DFT results

1. ScInTa2O8 [#8]: MACE-MPA-0 (machine-learned potential) (remark: doubtful: the cell and its end members may not have kept one structure) formation energy referenced to the Cmc21 phases of ScTaO4 and InTaO4 15.24 meV per atom